We ran DFT (r2SCAN) on TiZrN (Pmmn) and found that its real permittivity ε′ at 633 nm is -1.2 and its imaginary part of the relative permittivity at 633 nm is 22. When K2ScF5 (C2/m) is calculated with hybrid DFT (HSE06), the theoretical minimum vertical gap between the valence and conduction bands is 9.28 eV and the theoretical Eg (with SOC) is 9.24 eV. We ran r2SCAN+rVV10 on RuHgBr₆ (C2/m) and found that its effective mass of holes in the [101] direction is 0.57 m_e, its b-axis hole effective mass is 1.6 m_e and its effective mass of holes at an angle of 2° to [101̄] is 13 m_e. We ran DFT (r2SCAN) on Nb₂AuAgS₄ (P3̄m1) and found that its real permittivity ε′ at 633 nm is 9.5 and its imaginary part of the relative permittivity at 633 nm is 13. We ran r2SCAN+U on Ba3NiSb2O9 (P-3m1) and found that its average Bader volume per Ba atom is 21.1 Å3, its average Bader volume per Ni atom is 8.9 Å3, its average Bader volume per Sb atom is 8.9 Å3 and its average Bader volume per O atom is 12.7 Å3. When C₁₆H₁₃NO₃ (P2₁) is calculated with r2SCAN+rVV10, the atomic volume is 9.0 A^3/atom. When potassium bromate (R3m) is calculated with DFT (r2SCAN), the Br–O nearest-neighbor distance is 1.66 Å and the K–O nearest-neighbor distance is 2.88 Å. When La7Ir3 (P63mc) is calculated with DFT (r2SCAN), the interband ε2 at 0.5 eV is 102, the interband ε2 at 0.75 eV is 59, the interband ε2 at 1 eV is 43, the interband ε2 at 1.25 eV is 33, the interband ε2 at 1.5 eV is 25 and the interband ε2 at 2 eV is 15. We ran r2SCAN+U on SrZnV(PO4)2 (P-1) and found that its zinc 3d occupation number per atom is 9.9, its band center ε_3d − E_VBM of occupied Zn states is -6.95 eV, its vanadium 3d occupation number per atom is 3.5, its band center ε_3d − E_VBM of occupied V states is -0.86 eV, its phosphorus 3p occupation number per atom is 1.0 and its band center ε_3p − E_VBM of occupied P states is -7.75 eV. When InAgTeS (Cc) is calculated with r2SCAN+rVV10, the bulk modulus is 50 GPa. When CeCaTl₂S₄ (P2/m) is calculated with r2SCAN+rVV10, the theoretical minimum vertical gap between the valence and conduction bands is 0.52 eV and the theoretical Eg (with SOC) is 0.33 eV. We ran DFT (r2SCAN) on Ag₂Mg₉Ca₃ (Immm) and found that its average Bader volume per Ca atom is 16.8 Å3, its average Bader volume per Mg atom is 23.0 Å3 and its average Bader volume per Ag atom is 47.8 Å3. When NbZrGe (Pnma) is calculated with DFT (r2SCAN), the optical absorption per unit volume of a small spherical particle in water between 400 and 700 nm is 13 μm²/μm³ and the optical absorption per unit volume of a small spherical particle in water between 700 and 1350 nm is 4.6 μm²/μm³. We ran r2SCAN shifted to the HSE06 gap on La2OS2 (P21/c) and found that its direct absorption edge (α = 1 μm⁻¹) is 3.44 eV, its theoretical optical absorption onset relative to Eg is 0.12 eV, its direct absorption edge (α = 10 μm⁻¹) is 3.99 eV, its α at 589 nm (direct transitions only) is 0.00 per μm and its ideal solar cell efficiency for a 0.5 μm thick absorber with direct absorption only is 1.4 %. When C7H16F3NO3S (P-1) is calculated with r2SCAN+rVV10, the carbon 2p occupation number per atom is 2.9, the band center ε_2p − E_VBM of occupied C states is -3.70 eV, the hydrogen 1s occupation number per atom is 0.7, the band center ε_1s − E_VBM of occupied H states is -4.34 eV, the oxygen 2p occupation number per atom is 4.8 and the band center ε_2p − E_VBM of occupied O states is -2.37 eV. When TiAgZn6 (Amm2) is calculated with DFT (r2SCAN), the titanium 3d occupation number per atom is 3.4, the occupied Ti 3d band center relative to the Fermi level is -1.39 eV, the silver 4d occupation number per atom is 9.9, the occupied Ag 4d band center relative to the Fermi level is -5.41 eV, the zinc 3d occupation number per atom is 10 and the occupied Zn 3d band center relative to the Fermi level is -7.73 eV. When GaInAu₆ (P4/mmm) is calculated with DFT (r2SCAN), the interband ε2 at 0.5 eV is 83, the interband ε2 at 0.75 eV is 25, the interband ε2 at 1 eV is 16, the interband ε2 at 1.25 eV is 13, the interband ε2 at 1.5 eV is 14 and the interband ε2 at 2 eV is 11. When UH₂Br (R3̄m) is calculated with r2SCAN+rVV10, the ΔE to next VB (same spin) is 0.20 eV. We ran r2SCAN+U on MoCdLi₂F₈ (C2/m) and found that its atomic volume is 12.3 A^3/atom. We ran r2SCAN+rVV10 on C₅H₁₆Cl₂O₉P₂Zn (P1̄) and found that its elastic stiffness constant C45 is 0.1 GPa, its elastic stiffness constant C46 is 0.8 GPa and its elastic stiffness constant C56 is -0.5 GPa. We ran DFT (r2SCAN) on Zr₅Sc₃ (Cmmm) and found that its g(EF) is 1.47 per eV per atom. When BaCO3 (Pmmn) is calculated with DFT (r2SCAN), the energy offset between the first and second valence bands is 0.00 eV. When Mn₂Cu₅O₁₀ (P1̄) is calculated with r2SCAN+U, the pressure coefficient of the band gap dE_g/dP is 14.7 meV/GPa, the theoretical volume deformation potential of the band gap aV is -0.90 eV, the theoretical aV (lowest direct gap) is -1.00 eV, the relative change in magnetic moment per unit volumetric strain, (dM/M)/(dV/V) is 0.02 and the bulk modulus under hydrostatic loading is 61.2 GPa. When HfH₂P₂O₆ (P3̄m1) is calculated with r2SCAN+rVV10, the oxygen 2p occupation number per atom is 5.0 and the band center ε_2p − E_VBM of occupied O states is -2.76 eV.